At the PBE0@PBE level, a neutral As-on-Al antisite (AsAl) in Al4AsP3 (P-43m) (32 atoms/cell) (remark: doubtful) shows a calculated width of the largest electronic gap close to EF of 1.103 eV.